Simulation summary

Crystal	Symmetry	System	Functional	Result
ZnTeO4	Pnma	-	MACE-MPA-0 (machine-learned potential)	E_f -1.14 eV/atom
BaAl2	Fd-3m	-	r²SCAN	lowest Γ-point phonon frequency excluding acoustic modes (imaginary reported as negative) 97.84 1/cm
fluorite-type CoSi2	Fm-3m	-2.25% biaxial strain in the (110) plane, other dimensions held	PBEsol	near-Fermi-level density of states (DOS, window half-width ≈ 0.2 eV) 0.324 states/eV per atom; average electron speed at the Fermi level 7.704 10⁵ m/s; E_strain 19.20 meV per atom; ⟨σ∥⟩ (tension positive) -11.46 GPa
Ag6InSn	P4/mmm	under uniaxial strain of +1% in the [001] direction	SevenNet-0 (machine-learned potential)	E_strain 0.192 meV per atom; applied uniaxial stress (σ > 0 for tension) 0.322 GPa